Computed values

| Crystal | Space group | Functional | Volume [Å³ per atom] |
|---|---|---|---|
| GaIn3S4Te2 | Cm | DFT (PBEsol) | 28 |
| Cr6V7 | R-3m | DFT (r2SCAN) | 13 |